Relaxed structures from a DFT study of cyclo[CCHCHCHCH] adsorbed on Al-terminated Ni2Al3(10-11)

They can include metastable forms and reference structures, such as a clean host or a free molecule. Learned potentials proposed many of the starting structures, and made any amorphous part.

A slab (Al60C5H4Ni30), relaxed in rev-vdW-DF2 with the first 50 atoms held:
99
Lattice="11.7163 0 0 -5.5533 10.3166 0 0 0 25" pbc="T T F"
Al 5.361 1.13 6
Al 1.908 3.193 6
Al -1.546 5.256 6
Al 6.716 7.32 6
Al 3.262 9.383 6
Al 2.685 0.572 6.107
Al 8.154 1.882 6.054
Al -0.769 2.635 6.107
Al 4.7 3.946 6.054
Al 7.493 4.698 6.107
Al 1.246 6.009 6.054
Al 4.039 6.762 6.107
Al -2.208 8.072 6.054
Al 0.585 8.825 6.107
Al 6.055 10.136 6.054
Ni 9.837 0.777 7.418
Ni 6.383 2.841 7.418
Ni 2.929 4.904 7.418
Ni -0.524 6.967 7.418
Ni -3.978 9.031 7.418
Ni 7.162 0.221 7.528
Ni 3.708 2.284 7.528
Ni 0.254 4.348 7.528
Ni -3.2 6.411 7.528
Ni 5.063 8.474 7.528
Al 2.598 0.427 8.839
Al -0.856 2.49 8.839
Al 7.407 4.553 8.839
Al 3.953 6.617 8.839
Al 0.499 8.68 8.839
Al 5.391 1.179 8.892
Al 8.184 1.932 8.946
Al 1.937 3.243 8.892
Al 4.73 3.995 8.946
Al -1.517 5.306 8.892
Al 1.276 6.059 8.946
Al 6.746 7.369 8.892
Al -2.178 8.122 8.946
Al 3.292 9.433 8.892
Al 6.085 10.185 8.946
Ni 7.074 0.074 10.257
Ni 3.62 2.138 10.257
Ni 0.166 4.201 10.257
Ni -3.287 6.264 10.257
Ni 4.975 8.328 10.257
Ni 0.945 1.582 10.366
Ni 9.207 3.645 10.366
Ni 5.753 5.708 10.366
Ni 2.299 7.771 10.366
Ni -1.155 9.835 10.366
Al 8.106 1.786 11.623
Al 4.635 3.867 11.638
Al -2.253 7.989 11.64
Al 6.007 10.058 11.643
Al 2.605 0.449 11.72
Al 7.41 4.56 11.678
Al 1.195 5.904 11.693
Al 3.965 6.627 11.693
Al 0.5 8.688 11.706
Al 5.413 1.22 11.761
Al -0.817 2.551 11.771
Al 1.96 3.277 11.814
Al -1.504 5.366 11.751
Al 6.77 7.41 11.768
Al 3.313 9.463 11.761
Ni 9.083 3.445 13.145
Ni 9.862 0.814 13.235
Ni 6.409 2.934 13.241
Ni 5.682 5.534 13.152
Ni 2.214 7.624 13.156
Ni -1.281 9.655 13.191
Ni 0.81 1.419 13.251
Ni 2.97 5.015 13.258
Ni -0.423 7.019 13.286
Ni -3.904 9.081 13.27
Al 7.945 1.598 14.382
Al 4.562 3.768 14.42
Al 7.603 4.773 14.409
Al -1.361 5.111 14.445
Al 4.115 6.822 14.433
Al -2.322 7.72 14.413
Al 0.615 8.931 14.446
Al 5.901 9.825 14.408
Al 2.676 0.601 14.485
Al 5.272 1.164 14.454
Al 6.745 7.269 14.482
Al 3.245 9.352 14.475
Al -0.933 2.448 14.628
Al 1.935 3.202 14.563
Al 1.278 6.005 14.679
C -0.491 3.761 15.988
C 1.009 3.872 16.247
C 1.142 5.337 16.687
C -1.114 4.778 16.831
H 1.28 3.191 17.089
H -2.176 4.838 17.08
H 2.053 5.663 17.207
C -0.145 5.681 17.256
H -0.344 6.573 17.853

A slab (Al60C5H4Ni30), relaxed in rev-vdW-DF2 with the first 50 atoms held:
99
Lattice="11.7163 0 0 -5.5533 10.3166 0 0 0 25" pbc="T T F"
Al 5.361 1.13 6
Al 1.908 3.193 6
Al -1.546 5.256 6
Al 6.716 7.32 6
Al 3.262 9.383 6
Al 2.685 0.572 6.107
Al 8.154 1.882 6.054
Al -0.769 2.635 6.107
Al 4.7 3.946 6.054
Al 7.493 4.698 6.107
Al 1.246 6.009 6.054
Al 4.039 6.762 6.107
Al -2.208 8.072 6.054
Al 0.585 8.825 6.107
Al 6.055 10.136 6.054
Ni 9.837 0.777 7.418
Ni 6.383 2.841 7.418
Ni 2.929 4.904 7.418
Ni -0.524 6.967 7.418
Ni -3.978 9.031 7.418
Ni 7.162 0.221 7.528
Ni 3.708 2.284 7.528
Ni 0.254 4.348 7.528
Ni -3.2 6.411 7.528
Ni 5.063 8.474 7.528
Al 2.598 0.427 8.839
Al -0.856 2.49 8.839
Al 7.407 4.553 8.839
Al 3.953 6.617 8.839
Al 0.499 8.68 8.839
Al 5.391 1.179 8.892
Al 8.184 1.932 8.946
Al 1.937 3.243 8.892
Al 4.73 3.995 8.946
Al -1.517 5.306 8.892
Al 1.276 6.059 8.946
Al 6.746 7.369 8.892
Al -2.178 8.122 8.946
Al 3.292 9.433 8.892
Al 6.085 10.185 8.946
Ni 7.074 0.074 10.257
Ni 3.62 2.138 10.257
Ni 0.166 4.201 10.257
Ni -3.287 6.264 10.257
Ni 4.975 8.328 10.257
Ni 0.945 1.582 10.366
Ni 9.207 3.645 10.366
Ni 5.753 5.708 10.366
Ni 2.299 7.771 10.366
Ni -1.155 9.835 10.366
Al 8.124 1.799 11.642
Al 4.65 3.861 11.641
Al 1.187 5.943 11.642
Al 2.621 0.466 11.743
Al -0.837 2.505 11.718
Al 7.427 4.583 11.715
Al 3.969 6.648 11.715
Al 6.774 7.417 11.718
Al -2.269 7.984 11.685
Al 0.503 8.703 11.718
Al 6.006 10.039 11.685
Al 5.433 1.22 11.751
Al 1.953 3.299 11.751
Al -1.487 5.35 11.776
Al 3.316 9.48 11.776
Ni 0.857 1.413 13.203
Ni 9.097 3.468 13.199
Ni 5.632 5.506 13.194
Ni 2.196 7.591 13.199
Ni -3.935 9.102 13.167
Ni -1.262 9.678 13.202
Ni 9.955 0.837 13.327
Ni 6.455 2.919 13.252
Ni 2.964 5.004 13.252
Ni -0.527 7.099 13.327
Al 5.38 1.12 14.432
Al 8.017 1.571 14.402
Al -0.719 2.762 14.449
Al 1.89 3.205 14.432
Al 4.519 3.642 14.408
Al 1.037 5.74 14.402
Al 6.708 7.307 14.385
Al 0.674 8.929 14.449
Al 7.496 4.742 14.482
Al -1.66 5.33 14.473
Al 4.076 6.785 14.482
Al 3.381 9.317 14.473
Al 2.736 0.658 14.61
Al -2.39 8.011 14.632
Al 6.088 9.946 14.633
C -3.36 10.063 16.298
C -2.773 8.814 16.698
C -4.738 9.988 16.698
H -1.692 8.69 16.85
H 0.194 0.565 16.851
C -3.776 8.02 17.38
C 6.755 8.729 17.38
H -3.614 7.039 17.824
H 5.814 8.407 17.825

A slab (Al60C5H4Ni30), relaxed in rev-vdW-DF2 with the first 50 atoms held:
99
Lattice="11.7163 0 0 -5.5533 10.3166 0 0 0 25" pbc="T T F"
Al 5.361 1.13 6
Al 1.908 3.193 6
Al -1.546 5.256 6
Al 6.716 7.32 6
Al 3.262 9.383 6
Al 2.685 0.572 6.107
Al 8.154 1.882 6.054
Al -0.769 2.635 6.107
Al 4.7 3.946 6.054
Al 7.493 4.698 6.107
Al 1.246 6.009 6.054
Al 4.039 6.762 6.107
Al -2.208 8.072 6.054
Al 0.585 8.825 6.107
Al 6.055 10.136 6.054
Ni 9.837 0.777 7.418
Ni 6.383 2.841 7.418
Ni 2.929 4.904 7.418
Ni -0.524 6.967 7.418
Ni -3.978 9.031 7.418
Ni 7.162 0.221 7.528
Ni 3.708 2.284 7.528
Ni 0.254 4.348 7.528
Ni -3.2 6.411 7.528
Ni 5.063 8.474 7.528
Al 2.598 0.427 8.839
Al -0.856 2.49 8.839
Al 7.407 4.553 8.839
Al 3.953 6.617 8.839
Al 0.499 8.68 8.839
Al 5.391 1.179 8.892
Al 8.184 1.932 8.946
Al 1.937 3.243 8.892
Al 4.73 3.995 8.946
Al -1.517 5.306 8.892
Al 1.276 6.059 8.946
Al 6.746 7.369 8.892
Al -2.178 8.122 8.946
Al 3.292 9.433 8.892
Al 6.085 10.185 8.946
Ni 7.074 0.074 10.257
Ni 3.62 2.138 10.257
Ni 0.166 4.201 10.257
Ni -3.287 6.264 10.257
Ni 4.975 8.328 10.257
Ni 0.945 1.582 10.366
Ni 9.207 3.645 10.366
Ni 5.753 5.708 10.366
Ni 2.299 7.771 10.366
Ni -1.155 9.835 10.366
Al 4.658 3.836 11.649
Al 1.201 5.924 11.649
Al -2.268 7.979 11.626
Al 5.985 10.051 11.633
Al 2.604 0.448 11.695
Al 8.095 1.779 11.699
Al -0.851 2.503 11.696
Al 7.416 4.557 11.705
Al 3.963 6.637 11.707
Al 0.5 8.688 11.689
Al 5.415 1.201 11.824
Al 1.963 3.283 11.755
Al -1.487 5.35 11.766
Al 6.759 7.407 11.753
Al 3.315 9.467 11.817
Ni 0.852 1.413 13.14
Ni 5.652 5.531 13.136
Ni -1.298 9.638 13.139
Ni 9.121 3.495 13.188
Ni 2.986 4.959 13.246
Ni 2.196 7.616 13.211
Ni -3.964 9.095 13.224
Ni 9.889 0.869 13.252
Ni 6.443 2.905 13.295
Ni -0.467 7.061 13.263
Al 1.115 5.753 14.427
Al 6.626 7.338 14.45
Al -2.396 7.803 14.388
Al 0.617 8.936 14.43
Al 5.931 9.953 14.419
Al 2.655 0.545 14.461
Al -0.698 2.688 14.452
Al 1.97 3.131 14.453
Al 4.616 3.775 14.465
Al 7.515 4.783 14.46
Al -1.537 5.247 14.472
Al 4.054 6.754 14.457
Al 5.193 1.165 14.585
Al 8.129 1.782 14.589
Al 3.371 9.319 14.616
C 6.247 0.207 15.931
C 7.618 0.795 16.27
C 0.604 9.274 16.688
C 2.853 9.862 16.666
H -0.315 8.719 16.9
H 7.503 1.486 17.14
C 1.878 8.911 17.135
H 3.808 9.957 17.194
H 2.108 7.997 17.687

A slab (Al60C5H4Ni30), relaxed in rev-vdW-DF2 with the first 50 atoms held:
99
Lattice="11.7163 0 0 -5.5533 10.3166 0 0 0 25" pbc="T T F"
Al 5.361 1.13 6
Al 1.908 3.193 6
Al -1.546 5.256 6
Al 6.716 7.32 6
Al 3.262 9.383 6
Al 2.685 0.572 6.107
Al 8.154 1.882 6.054
Al -0.769 2.635 6.107
Al 4.7 3.946 6.054
Al 7.493 4.698 6.107
Al 1.246 6.009 6.054
Al 4.039 6.762 6.107
Al -2.208 8.072 6.054
Al 0.585 8.825 6.107
Al 6.055 10.136 6.054
Ni 9.837 0.777 7.418
Ni 6.383 2.841 7.418
Ni 2.929 4.904 7.418
Ni -0.524 6.967 7.418
Ni -3.978 9.031 7.418
Ni 7.162 0.221 7.528
Ni 3.708 2.284 7.528
Ni 0.254 4.348 7.528
Ni -3.2 6.411 7.528
Ni 5.063 8.474 7.528
Al 2.598 0.427 8.839
Al -0.856 2.49 8.839
Al 7.407 4.553 8.839
Al 3.953 6.617 8.839
Al 0.499 8.68 8.839
Al 5.391 1.179 8.892
Al 8.184 1.932 8.946
Al 1.937 3.243 8.892
Al 4.73 3.995 8.946
Al -1.517 5.306 8.892
Al 1.276 6.059 8.946
Al 6.746 7.369 8.892
Al -2.178 8.122 8.946
Al 3.292 9.433 8.892
Al 6.085 10.185 8.946
Ni 7.074 0.074 10.257
Ni 3.62 2.138 10.257
Ni 0.166 4.201 10.257
Ni -3.287 6.264 10.257
Ni 4.975 8.328 10.257
Ni 0.945 1.582 10.366
Ni 9.207 3.645 10.366
Ni 5.753 5.708 10.366
Ni 2.299 7.771 10.366
Ni -1.155 9.835 10.366
Al 8.1 1.815 11.637
Al 1.211 5.927 11.633
Al -2.254 7.986 11.646
Al 6.001 10.056 11.647
Al 2.619 0.464 11.737
Al 5.431 1.214 11.747
Al -0.85 2.508 11.708
Al 4.646 3.844 11.676
Al 3.956 6.644 11.706
Al 6.773 7.423 11.745
Al 0.512 8.694 11.698
Al 1.951 3.289 11.757
Al 7.448 4.603 11.769
Al -1.47 5.343 11.76
Al 3.306 9.483 11.773
Ni 5.657 5.558 13.126
Ni 0.838 1.392 13.204
Ni 6.403 2.928 13.246
Ni 9.096 3.441 13.248
Ni -0.45 7.058 13.244
Ni 2.178 7.576 13.226
Ni -1.273 9.649 13.2
Ni 9.887 0.872 13.264
Ni 2.993 4.972 13.253
Ni -3.937 9.094 13.268
Al 5.22 1.208 14.415
Al 7.919 1.542 14.377
Al -0.671 2.756 14.442
Al 2.036 3.11 14.442
Al -1.605 5.277 14.447
Al 1.055 5.647 14.377
Al -2.358 7.788 14.413
Al 0.645 8.971 14.428
Al 5.883 9.839 14.413
Al 2.663 0.538 14.534
Al 4.053 6.783 14.497
Al 6.71 7.244 14.454
Al 3.287 9.341 14.47
Al 4.664 3.909 14.603
Al 7.51 4.576 14.665
C 6.563 5.068 16.368
C 5.253 4.492 16.618
C 6.444 6.441 16.719
H 7.288 7.13 16.829
H 5.122 3.435 16.886
C 4.376 5.533 17.111
C 5.098 6.721 17.155
H 3.35 5.395 17.453
H 4.729 7.681 17.516

A slab (Al60C5H4Ni30), relaxed in rev-vdW-DF2 with the first 50 atoms held:
99
Lattice="11.7163 0 0 -5.5533 10.3166 0 0 0 25" pbc="T T F"
Al 5.361 1.13 6
Al 1.908 3.193 6
Al -1.546 5.256 6
Al 6.716 7.32 6
Al 3.262 9.383 6
Al 2.685 0.572 6.107
Al 8.154 1.882 6.054
Al -0.769 2.635 6.107
Al 4.7 3.946 6.054
Al 7.493 4.698 6.107
Al 1.246 6.009 6.054
Al 4.039 6.762 6.107
Al -2.208 8.072 6.054
Al 0.585 8.825 6.107
Al 6.055 10.136 6.054
Ni 9.837 0.777 7.418
Ni 6.383 2.841 7.418
Ni 2.929 4.904 7.418
Ni -0.524 6.967 7.418
Ni -3.978 9.031 7.418
Ni 7.162 0.221 7.528
Ni 3.708 2.284 7.528
Ni 0.254 4.348 7.528
Ni -3.2 6.411 7.528
Ni 5.063 8.474 7.528
Al 2.598 0.427 8.839
Al -0.856 2.49 8.839
Al 7.407 4.553 8.839
Al 3.953 6.617 8.839
Al 0.499 8.68 8.839
Al 5.391 1.179 8.892
Al 8.184 1.932 8.946
Al 1.937 3.243 8.892
Al 4.73 3.995 8.946
Al -1.517 5.306 8.892
Al 1.276 6.059 8.946
Al 6.746 7.369 8.892
Al -2.178 8.122 8.946
Al 3.292 9.433 8.892
Al 6.085 10.185 8.946
Ni 7.074 0.074 10.257
Ni 3.62 2.138 10.257
Ni 0.166 4.201 10.257
Ni -3.287 6.264 10.257
Ni 4.975 8.328 10.257
Ni 0.945 1.582 10.366
Ni 9.207 3.645 10.366
Ni 5.753 5.708 10.366
Ni 2.299 7.771 10.366
Ni -1.155 9.835 10.366
Al 4.65 3.857 11.648
Al 1.2 5.935 11.641
Al -2.238 7.98 11.637
Al 2.611 0.436 11.688
Al 8.091 1.806 11.683
Al -0.856 2.507 11.697
Al 1.961 3.286 11.75
Al 7.412 4.558 11.713
Al 6.787 7.405 11.742
Al 3.32 9.522 11.682
Al 5.997 10.037 11.662
Al 5.422 1.222 11.765
Al -1.487 5.342 11.786
Al 3.982 6.683 11.768
Al 0.531 8.723 11.757
Ni 0.854 1.435 13.112
Ni 9.106 3.482 13.214
Ni 2.97 4.955 13.236
Ni 5.644 5.525 13.168
Ni -3.952 9.112 13.237
Ni -1.256 9.639 13.193
Ni 9.89 0.866 13.264
Ni 6.457 2.889 13.32
Ni -0.479 7.056 13.305
Ni 2.18 7.575 13.252
Al 3.595 9.164 14.268
Al 2.689 0.596 14.426
Al 4.587 3.726 14.45
Al 1.07 5.683 14.416
Al 6.517 7.412 14.415
Al -2.436 7.78 14.403
Al 5.282 1.142 14.46
Al -0.691 2.718 14.455
Al 1.958 3.13 14.458
Al 7.514 4.825 14.462
Al -1.573 5.245 14.501
Al 6.029 10.082 14.523
Al 8.093 1.707 14.561
Al 3.99 6.613 14.611
Al 0.635 8.849 14.562
C 0.894 10.26 16.011
C 7.679 0.671 16.415
H 8.647 0.16 16.484
H 4.368 0.272 16.771
C 5.413 0.586 16.762
C 7.317 1.647 17.413
C 5.947 1.611 17.597
H 8.021 2.306 17.921
H 5.365 2.252 18.258

A slab (Al60C5H4Ni30), relaxed in rev-vdW-DF2 with the first 50 atoms held:
99
Lattice="11.7163 0 0 -5.5533 10.3166 0 0 0 25" pbc="T T F"
Al 5.361 1.13 6
Al 1.908 3.193 6
Al -1.546 5.256 6
Al 6.716 7.32 6
Al 3.262 9.383 6
Al 2.685 0.572 6.107
Al 8.154 1.882 6.054
Al -0.769 2.635 6.107
Al 4.7 3.946 6.054
Al 7.493 4.698 6.107
Al 1.246 6.009 6.054
Al 4.039 6.762 6.107
Al -2.208 8.072 6.054
Al 0.585 8.825 6.107
Al 6.055 10.136 6.054
Ni 9.837 0.777 7.418
Ni 6.383 2.841 7.418
Ni 2.929 4.904 7.418
Ni -0.524 6.967 7.418
Ni -3.978 9.031 7.418
Ni 7.162 0.221 7.528
Ni 3.708 2.284 7.528
Ni 0.254 4.348 7.528
Ni -3.2 6.411 7.528
Ni 5.063 8.474 7.528
Al 2.598 0.427 8.839
Al -0.856 2.49 8.839
Al 7.407 4.553 8.839
Al 3.953 6.617 8.839
Al 0.499 8.68 8.839
Al 5.391 1.179 8.892
Al 8.184 1.932 8.946
Al 1.937 3.243 8.892
Al 4.73 3.995 8.946
Al -1.517 5.306 8.892
Al 1.276 6.059 8.946
Al 6.746 7.369 8.892
Al -2.178 8.122 8.946
Al 3.292 9.433 8.892
Al 6.085 10.185 8.946
Ni 7.074 0.074 10.257
Ni 3.62 2.138 10.257
Ni 0.166 4.201 10.257
Ni -3.287 6.264 10.257
Ni 4.975 8.328 10.257
Ni 0.945 1.582 10.366
Ni 9.207 3.645 10.366
Ni 5.753 5.708 10.366
Ni 2.299 7.771 10.366
Ni -1.155 9.835 10.366
Al 8.095 1.812 11.634
Al -2.244 7.992 11.638
Al 2.616 0.45 11.713
Al -0.842 2.523 11.716
Al 1.972 3.291 11.73
Al 4.643 3.857 11.665
Al 7.412 4.569 11.705
Al 1.189 5.904 11.708
Al 3.968 6.646 11.731
Al 0.511 8.69 11.71
Al 3.306 9.488 11.748
Al 6.004 10.049 11.66
Al 5.418 1.219 11.775
Al -1.499 5.355 11.769
Al 6.788 7.411 11.753
Ni 0.841 1.415 13.204
Ni 9.089 3.455 13.191
Ni 2.963 4.975 13.192
Ni 5.648 5.537 13.193
Ni 2.208 7.591 13.204
Ni -1.27 9.65 13.202
Ni 9.889 0.866 13.257
Ni 6.42 2.948 13.294
Ni -0.451 7.052 13.302
Ni -3.922 9.119 13.263
Al 7.956 1.558 14.39
Al 1.894 3.257 14.422
Al 7.574 4.825 14.437
Al 6.627 7.35 14.436
Al -2.398 7.739 14.394
Al 0.661 8.953 14.439
Al 3.336 9.315 14.418
Al 2.717 0.658 14.464
Al 5.291 1.164 14.474
Al -0.743 2.683 14.476
Al 4.556 3.781 14.544
Al -1.459 5.191 14.458
Al 5.933 9.929 14.469
Al 3.995 6.648 14.597
Al 1.157 5.959 14.722
C 2.101 5.536 16.441
C 3.443 6.089 16.611
C 2.201 4.183 16.835
H 1.359 3.486 16.9
H 3.6 7.133 16.914
C 4.315 5.027 17.079
C 3.551 3.867 17.203
H 5.354 5.144 17.39
H 3.91 2.904 17.565
